{"formula": "adsorbed MoO2Br on Mo(111)", "xc": "optB88-vdW//rev-vdW-DF2", "remark": "the same calculation in rev-vdW-DF2 missed its lab check on binding energies", "harmonic Gibbs free energy of adsorption at 10 Pa and 200 °C [eV]": -5.38, "harmonic Gibbs free energy of adsorption at 10 Pa and 300 °C [eV]": -5.07, "harmonic Gibbs free energy of adsorption at 10 Pa and 400 °C [eV]": -4.77}